Calculated properties

| Formula | Space group | Case | Functional | Remark | Result |
|---|---|---|---|---|---|
| rhombohedral barium titanate | - | Si dopant on a Ba site, atoms exchanged with reservoirs of the pure elements | rev-vdW-DF2 with HSE06 band edges | not checked against measurements | formation energy with the Fermi level at midgap 3.02 eV; stable charge state q at midgap E_F 2 e |
| Zn impurity in a Σ3 [1-10](112) symmetric tilt boundary of FCC Rh | - | substitutional solute on the Rh site, 1.41 atoms nm⁻² | LAK + Landauer transport | the same calculation in r2SCAN missed its lab check on pure metals' clean boundaries; may not be converged | ΔRA relative to the clean boundary 0.056 fΩ m²; area-specific resistance 0.403 fΩ m²; mean electron reflectivity 48.5 %; Landauer conductance per unit area 1.203 ×10¹⁵ S/m² |
| cobalt | Fm-3m, no. 225 | adsorbed atomic F on the (111) surface, F* on the fcc site in the middle of the terrace (CN = 3 to terrace Co), one adsorbate per 7.3 Å step length, non-reconstructed (332) vicinal slab, 11.3 Å terraces, close-packed B-step with a triangular microfacet | RPBE on rescaled PBEsol geometries | - | local magnetic moment on F 0.1 Bohr magnetons |
| lanthanum and molybdenum co-doped tetragonal-phase Hf0.5Zr0.5O2 (P42/nmc), at 12.5% and 6.25% of cation sites, respectively | - | no applied stress, one SQS realization with cell contents Hf13Zr13La4Mo2O64 | PBEsol | not checked against measurements; the tetragonal cell is distorted, and is tetragonal only on average | calculated energy band gap (counting any defect levels) 2.35 eV |
| gaseous Hf(SH)2 | - | name: bis(sulfanyl)hafnium | G0W0@ωB97X-D3(BJ)//ωB97X-D3(BJ) | not checked against measurements | BE of occupied level 1 (levels counted from the highest, degeneracies grouped) 7.4 eV; BE of occupied level 2 (levels counted from the highest, degeneracies grouped) 10.1 eV; BE of occupied level 3 (levels counted from the highest, degeneracies grouped) 10.5 eV; BE of occupied level 4 (levels counted from the highest, degeneracies grouped) 10.5 eV; BE of occupied level 5 (levels counted from the highest, degeneracies grouped) 11.9 eV; BE of occupied level 6 (levels counted from the highest, degeneracies grouped) 14.2 eV |
| cubic yttrium oxide | - | Si-vacancy pair (Si_Y–V_Y), charge -1, spin 1/2, on the Y site with 6 O at a mean 2.28 Å and the Y site with 6 O at a mean 2.28 Å, about C1 symmetry, nucleus: O with 4 Y at 2.21 to 2.33 Å, 2.78 Å from the atom with the most spin | HSE06 | this charge is never the stable one | atomic p spin population ρ_p (PAW sphere) 0.035 electrons |
| α-cristobalite SiO2(101) slab with single (Q3) silanols at a coverage of 4.9 nm⁻² | - | O atom (in C8H24N4O3Ta; bonded to 2 O) of the adsorbed product of the step O-Ta(NMe2)4* + O3 → O-Ta(NMe2)3(NMeCH2-OOOH)* (earlier: Ta(NMe2)5 binds at O-H and loses NMe2 as HNMe2), adsorbate coverage of 0.61 per nm² | HSE06 ΔSCF on r2SCAN+rVV10 geometries | its lab check passed, but had no case like this; the product may have lower forms; less sure, as electrons probably drifted into a level that the hole pulls down | O 1s binding energy (referenced to the vacuum level of the adsorbate-free surface, calibrated to one measured line) 540.20 eV; O 1s relative binding energy (substrate line set to zero) 2.25 eV |
| a Si dangling bond (backed by two Si and one O) with added NH2 near the interface of SiO2 on Si0.75Ge0.25(001) strained to Si | - | 0.8 Å into the Si0.75Ge0.25 from interface 2 | r2SCAN | one site in one model; shallow levels aren't counted; a lower structure may be missing; its depth differs with its charge | sole stable charge state within the Si0.75Ge0.25 band gap 0.00 e |
| gaseous SiCl(NMe2) | - | name: chloro(dimethylamido)silicon | binary-encounter-Bethe (BEB) theory on G0W0 levels//ωB97X-D3(BJ) | not checked against measurements | electron-impact ionisation rate coefficient for Maxwellian electrons at kT = 2 eV 4.9e-16 m³/s; electron-impact ionisation rate coefficient for Maxwellian electrons at kT = 3 eV 3.7e-15 m³/s; electron-impact ionisation rate coefficient for Maxwellian electrons at kT = 5 eV 2.3e-14 m³/s; electron-impact ionisation rate coefficient for Maxwellian electrons at kT = 10 eV 1.1e-13 m³/s |
| Cl_O in amorphous In-Ga-Zn-O (In:Ga:Zn = 1:3:2) | - | - | HSE06 (relaxed in HSE06) | a learned potential made the glass; not checked against measurements; a lower hop is often missed; one hop doesn't show how mobile it is | std. dev. over sites of the minimum single-hop Cl migration energy, charge state +1 0.70 eV |
| gas-phase DEA reaction TiCl3(OAc) + e⁻ → TiCl2(OAc) + Cl⁻ | - | - | CCSD(T)//ωB97X-D3(BJ) | not checked against measurements; some of this molecule's thresholds have a large triples correction | thermodynamic threshold energy at 0 K -0.16 eV |
| baddeleyite (zirconia) | - | La-Nb pair (La_Zr–Nb_Zr), lowest-energy configuration for each charge state | r2SCAN | the supercell may bias an open shell's anisotropy; not checked against measurements | lowest principal elastic dipole moment at charge -1 and E_F = E_v (positive sign: defect expands the lattice) 8.2 eV; intermediate principal value of the elastic dipole tensor (positive = expansive) for charge state -1, Fermi level at the VBM 14.5 eV; maximum eigenvalue of the elastic dipole tensor P_ij for q = -1 and E_F = E_VBM (positive = expansive) 18.9 eV |
| B1-phase ZnO with Zr occupying 2.08% of the cation sites and 2.08% of the cation sites vacant for charge compensation | - | no applied stress, one SQS realization with cell contents Zn46ZrO48 | r2SCAN+rVV10 | - | volume per cation site 19.34 Å3 |
| Si–O bond cleavage in Si(OH)3-OSi(OH)3 (a cluster model of SiO2) by HF in aqueous solution | - | 2 additional explicit water molecules, 1 M etchant, associative pathway, not the lowest path found | ωB97M-V/SMD//B3LYP-D4 | this method missed its lab check | activation free energy at 25 °C (largest rise from the reactants or any earlier minimum) 67.5 kJ mol⁻¹ |
| silicon | - | Zn-Cr pair (Zn_Si–Cr_i), lowest-energy configuration for each charge state | HSE06 | - | hydrostatic strain-induced shift in formation energy for charge state q = 0 at ΔV/V = -1.5% 90 meV; hydrostatic strain-induced shift in formation energy for charge state q = 0 at ΔV/V = +1.5% -89 meV; formation energy relative to the unstrained crystal at -2% biaxial strain in the (001) plane, most stable orientation, defect charge 0 56 meV; formation energy relative to the unstrained crystal at +2% biaxial strain in the (001) plane, most stable orientation, defect charge 0 -231 meV; E_form(ε = -1%) − E_form(ε = 0), uniaxial σ ∥ [110], q = 0, lowest-energy orientation -14 meV; E_form(ε = +1%) − E_form(ε = 0), uniaxial σ ∥ [110], q = 0, lowest-energy orientation -62 meV |
| OH/H2O-terminated AlN(0001) (3:1, one ligand on every top Al) after HCl adsorption at 4.0 nm⁻² | - | 1.00 nm^2 surface supercell | r2SCAN+rVV10 | a rebuilt layer, which a real surface needn't reach; the polar slab has an unscreened field; the starting surface has a lower form | number of broken back bonds per cell 9 |